[rev-vdW-DF2//r2SCAN+rVV10] methylated amorphous SiO2 (a model of SiOCH), with 2.8 Si-CH3 and 1.4 OH per nm², reaction O-H* + Si(OH)(OtBu)3 → O-Si(OH)(OtBu)2* + tBuOH (Si(OH)(OtBu)3 = tris(tert-butoxy)(hydroxy)silane) at a full inhibitor layer of (dimethylamino)trimethylsilane (bound by SiMe3(NMe2) + H* → SiC3H9* + C2H7N; 0.7 per nm²), 1.45 nm² cell (remark: not checked against measurements; one patch of a glass that a learned potential made; the slab may have a lower form): E_TS − E(separated reactants) = 1.16 eV, barrier height measured from the adsorbed state = 2.04 eV, change in transition-state energy due to the inhibitor (inhibited − uninhibited, most favorable site on each) = 1.00 eV, E(adsorbed products) − E(separated reactants) = -0.15 eV, net reaction energy with reactants and products at infinite separation = 0.07 eV